orthorhombic CrUO4 (space group Pbcn, orthorhombic); HSE06; net magnetic moment: 0.67 μB per atom
rhombohedral Y2Co7 (space group R-3m, rhombohedral); r²SCAN; net magnetic moment: 1.14 μB per atom [observed: Y2Co7 (phase not stated): saturation moment per atom = 0.822 μB]
Li2CoW2O8 (space group P-1); r2SCAN+U; net magnetic moment: 0.00 μB per atom
zinc-blende BePo; HSE06; net magnetic moment: 0.00 μB per atom
YNiSi3 (space group Cmmm); r²SCAN; net magnetic moment: 0.00 μB per atom
CaTi2N3 (space group P-3m1); revTPSS; net magnetic moment: 0.00 μB per atom
NiAs-type VP; r²SCAN; net magnetic moment: 0.00 μB per atom
hexagonal Ca3SiO5 (space group P6_3mc, hexagonal); r²SCAN; net magnetic moment: 0.00 μB per atom
tetragonal Cr4Al (space group I4/m, tetragonal); r²SCAN; net magnetic moment: 0.00 μB per atom
tetragonal Pb2HfTiO6 (space group I4mm, tetragonal); r2SCAN+U; net magnetic moment: 0.00 μB per atom
orthorhombic KAu2Sn (space group Pnma, orthorhombic); r²SCAN; net magnetic moment: 0.00 μB per atom
rhombohedral Ca2Hf7O16 (space group R-3, rhombohedral); r²SCAN; net magnetic moment: 0.00 μB per atom